First-principles data

When Cd3Zn3S2Te4 in Cm (+0.5% biaxial strain in the (001) plane) is calculated with HSE06, the a is 22.67 Å, the cell length b is 4.336 Å, the c is 7.065 Å, the mass per unit volume is 5.298 g/cm^3, the mean nearest-neighbour (NN) spacing is 2.555 Å and the shortest bond length from S to its first coordination sphere is 2.381 Å.
When trigonal Ga2In2N3As in P3m1 is calculated with r2SCAN (remark: without LO-TO splitting), the highest-frequency Γ mode without LO–TO splitting is 630 cm^-1.
When tetragonal Pt3Hf5 in P-4m2 (+2% [001] uniaxial strain) is calculated with optPBE-vdW, the atomic volume is 19.2 Å³/atom.
When orthorhombic Ni5Nb in Cmmm is calculated with MACE-MPA-0 (machine-learned potential), the bulk modulus is 211 GPa.
We ran HSE06 on orthorhombic ZrSrBa5O8 in Immm (remark: doubtful: it includes the strain energy of another functional's geometry) and found that its energy of mixing ΔE_mix (reference states: Sr6ZrO8 and Ba6ZrO8, both in space group Fm-3m) is 11.75 meV/atom.
When orthorhombic AgYBaTe3 in Cmcm is calculated with LDA, the computed direct gap Eg,dir is 0.840 eV.
We ran PBEsol+D3(BJ) on monoclinic Rb4CsF5 in C2/m and found that its average electron effective mass is 0.43 mₑ.
When trigonal Mg2Cd2STe3 in P3m1 is calculated with PBEsol (remark: doubtful), the ε∞ (isotropic average) is 6.633 and the n∞ (orientational average) is 2.575.
We ran RPA@r2SCAN on tetragonal CsMgRbF4 in I4mm and found that its E_form is -3.34 eV atom⁻¹.
When orthorhombic TiZrAl4O10 in Amm2 is calculated with PBEsol, the E_form is -3.12 eV atom⁻¹.
We ran HSE06 on tetragonal InAlO2 in I4mm (-1% [110] uniaxial strain) and found that its computed direct gap Eg,dir is 3.617 eV.
As measured, InTe (Fm-3m) has a bulk modulus of 69.7 GPa (6-coordinate). When cubic indium monotelluride in Fm-3m is calculated with PBEsol, the bulk modulus is 50 GPa.
We ran PBEsol on orthorhombic AgCs2As in Cmcm (biaxial ε∥ = +3%, (001) plane) (remark: without LO-TO splitting) and found that its highest-frequency Γ mode without LO–TO splitting is 217 cm^-1.
We ran LDA on tetragonal ZnMg3O4 in P4/mmm (-4.5% [100] uniaxial strain) and found that its strain energy per atom is 19.96 meV/atom and its applied uniaxial stress (σ > 0 for tension) is -15.77 GPa.
When stannite Cu2ZnGeSe4 in I-42m (-3.6% uniaxial strain along [100]) is calculated with r2SCAN, the lowest ω_opt(Γ) (< 0 if imaginary) is 61.80 cm^-1.
We ran r2SCAN on LiTe2S in Cm and found that its E_form is -0.36 eV atom⁻¹.
When orthorhombic Al3Pt5 in Cmmm is calculated with EAM (force field) (remark: doubtful: it relaxed to a cell whose proportions differ from the given one's by over 8%), the Voigt–Reuss–Hill shear modulus is 56.56 GPa, the E_Hill is 156.1 GPa, the ν_VRH is 0.380, the vL (polycrystal) is 4.471 km s⁻¹, the transverse wave speed cT in a polycrystalline solid is 1.970 km s⁻¹ and the θD from elastic constants is 268.2 K.
When orthorhombic W2ZrSi6 in C222 is calculated with PBEsol, the E_form is -0.46 eV atom⁻¹.
When orthorhombic Mg3HgTe4 in Amm2 is calculated with r2SCAN, the E_form is -0.84 eV atom⁻¹.
We ran PET-MAD-S 1.6 (machine-learned potential) on SrBiBS4 in C2/m and found that its atomic volume is 23.8 Å³/atom.
When monoclinic ZrHfSc4N4 in C2/m is calculated with TM, the E_form is -1.59 eV atom⁻¹.
We ran HSE06 on trigonal SrBaLi2Sb2 in P-3m1 (with the lattice vectors of Li2BaCaSb2) and found that its computed direct gap Eg,dir is 1.312 eV.
We ran PBEsol+D3(BJ) on trigonal InB2P2Sb in P3m1 and found that its atomic volume is 17.3 Å³/atom.
We ran r2SCAN on cubic nickel orthosilicate in Fd-3m (biaxial ε∥ = -1.5%, (111) plane) and found that its lowest ω_opt(Γ) (< 0 if imaginary) is 171.1 cm^-1.